Simulation summary

At the HSE06 hybrid DFT level, a neutral Se interstitial in ScGeSe (space group P4/nmm) (24-atom cell, from the pure elements) (remark: doubtful: it includes the strain energy of another functional's geometry) shows a formation enthalpy of 1.00 eV. According to PET-MAD-S 1.6 (machine-learned potential), a neutral As-on-Al antisite (As_Al) (site 1 of 3) in orthorhombic Ga2Al3As4Sb (space group Imm2) (30-atom supercell, elemental reference states) has a formation enthalpy of 2.57 eV. According to TM, a neutral native Au interstitial (Au_i) in tetragonal Yb5Au3 (space group I4/mcm) (32-atom cell, Yb-rich growth conditions) (remark: doubtful: it includes the strain energy of another functional's geometry) has a formation enthalpy of 1.46 eV. According to SevenNet-0 (machine-learned potential), a neutral vacancy on the N sublattice (V_N) (site 3 of 7) in monoclinic Sc4Al3N7 (space group Cm) (42-atom supercell, elemental reference states) has a formation enthalpy of 2.84 eV. According to r2SCAN meta-GGA, a neutral vacancy on the Ir sublattice (V_Ir) (site 2 of 2) in tetragonal TaWIr6 (space group P4/mmm) (32-atom supercell, elemental reference states) has a formation enthalpy of 2.81 eV. According to r2SCAN+SOC, a neutral vacancy on the C sublattice (V_C) (site 1 of 3) in trigonal Nb5WC3N3 (space group P3m1) (48-atom supercell, elemental reference states) has a formation enthalpy of 1.32 eV. According to DFT (PBEsol), neutral C at an interstitial site (C_i) in rhombohedral Ru5Rh (space group R32) (24-atom cell, Ru-rich growth conditions) has a formation enthalpy of 1.93 eV. According to PET-OMat-S (machine-learned potential), a neutral vacancy on the Co sublattice (V_Co) in rhombohedral Co3Cu3Te8 (space group R-3m) (28-atom supercell, elemental reference states) has a formation enthalpy of 1.20 eV. At the DFT (PBEsol) level, a neutral Te interstitial in Y8Te (space group P-62m) (27-atom cell, Y-rich) shows a formation enthalpy of 1.97 eV. At the HSE06 hybrid DFT level, a neutral vacancy on the Pd sublattice (V_Pd) (site 4 of 5) in tetragonal MnPd14Ga (space group P4/mmm) (32-atom supercell, elemental reference states) (remark: doubtful: it includes the strain energy of another functional's geometry) shows a formation enthalpy of 1.12 eV. At the r2SCAN meta-GGA level, a neutral vacancy on the Te sublattice (v_Te) (next to 3 Cu and 1 V) in tetragonal Cu6TaVTe8 (space group P-4m2) (32-atom supercell, elemental reference states) (remark: doubtful: it includes the strain energy of another functional's geometry) shows a formation enthalpy of 3.26 eV. At the r2SCAN+rVV10 level, a neutral vacancy on the Nb sublattice (V_Nb) in 2H-niobium(IV) telluride (space group P63/mmc) (24-atom cell, Te-rich growth conditions) (remark: doubtful: it includes the strain energy of another functional's geometry) shows a formation enthalpy of 1.15 eV. According to MACE-MPA-0+D3(BJ) (machine-learned potential), a neutral native S interstitial (S_i) in monoclinic Hf3ZrS6Se2 (space group Pm) (24-atom supercell, elemental reference states) has a formation enthalpy of 0.92 eV. At the r2SCAN meta-GGA level, a neutral native S interstitial (S_i) in monoclinic In2S5 (space group Cc) (28-atom cell, In-rich growth conditions) shows a formation enthalpy of 2.16 eV. At the DFT (PBEsol) level, a neutral O interstitial in K3NiO2 (space group P42/mnm) (24-atom cell, from the pure elements) shows a formation enthalpy of -2.08 eV. According to SevenNet-l3i5 (machine-learned potential), a neutral Te-on-P antisite (Te_P) in orthorhombic CoPTe (space group Pmn21) (24-atom supercell, elemental reference states) has a formation enthalpy of 0.70 eV.